Calculations on Rh4Ga5 in C2/m with r²SCAN yield a cell volume per atom of 14.5 Å³/atom.
Calculations on Si: silicon with 2 N, 1 Si and 1 H added, in charge state +1, structure b602ec with r²SCAN yield an E − E<sub>start</sub> of -2.36 eV.
With r²SCAN, we obtain for SZn in Pnma, #62 a crystallographic density D<sub>x</sub> of 3.81 g/cc, a formation energy with respect to competing phases of 117 meV/atom and a cohesive energy of 3.08 eV per atom. In experiments on SZn (phase not stated), the density is 4.087 g/cm³ (298 K) and the cohesive energy is 615.51 kJ/mol (atomisation enthalpy at 298 K).
With r²SCAN, we obtain for the (11-21) surface of LaIr3Al2 in P6/mmm a r2SCAN E<sub>ads</sub>(CH<sub>4</sub>, molecular) of -0.22 eV and a DFT-r2SCAN energy of side-by-side CH<sub>4</sub> dissociation products of 0.19 eV.
Calculations on Ga<sub>2</sub>NiZr in I4mm, #107 with r²SCAN yield a crystallographic density D<sub>x</sub> of 7.87 g/cc, a formation energy with respect to competing phases of 13 meV/atom, a cohesive energy of 4.63 eV per atom and an electronic density of states at the Fermi level N(E<sub>F</sub>) of 0.37 per eV per atom.
Calculations on InSe: monolayer InSe with 2 O added and 1 Se removed, structure 4999e5 with PBEsol yield an E − E<sub>start</sub> of -0.75 eV.
Calculations on Ba<sub>2</sub>Ca<sub>2</sub>O<sub>9</sub>Ti<sub>2</sub> in Pc, #7 with r²SCAN yield a cell volume per atom of 13.9 Å³/atom.
Calculations on Ce<sub>2</sub>CuNi in Fm-3m, #225 with r²SCAN yield a net spin moment of 0.00 μB per atom.
Calculations on GeRhTh (201) in Pnma, #62 with r²SCAN (remark: perhaps lowered by a distortion) yield a surface energy γ of 1.17 J m-2.
With the DFT code (rVV10), we obtain for the SiF<sub>6</sub>-pillared Zn(pyrazine)2 framework a pore limiting diameter (PLD) of 3.50 Å, a CO<sub>2</sub> binding energy (BE) of 55.5 kJ mol⁻¹, a C<sub>2</sub>H<sub>2</sub> binding energy (BE) of 60.0 kJ mol⁻¹ and a magnitude of the Xe adsorption energy of 45.9 kJ mol⁻¹.
Calculations on CCl<sub>2</sub>La<sub>2</sub> in Immm, #71 with r2SCAN+rVV10 yield a cell volume per atom of 26.1 Å³/atom.
Calculations on BaCu in P6/mmm, #191 with r²SCAN yield a crystallographic density D<sub>x</sub> of 4.52 g/cc, a cohesive energy of 2.98 eV per atom and an electronic density of states at the Fermi level N(E<sub>F</sub>) of 0.673 per eV per atom.
Calculations on CMnN<sub>2</sub> in R-3m, #166 with r²SCAN yield an E<sub>f</sub> of -0.30 eV per atom.
Calculations on F<sub>4</sub>Na<sub>2</sub>Pd in P2<sub>1</sub>/c, #14 with r2SCAN+rVV10 yield an E<sub>f</sub> of -2.35 eV per atom.
Calculations on Tl2ZnF4 in I4/mmm with r²SCAN yield an E<sub>f</sub> of -2.22 eV per atom.
Calculations on Ga<sub>2</sub>V in I4<sub>1</sub>/amd, #141 with r²SCAN yield a cell volume per atom of 14.7 Å³/atom.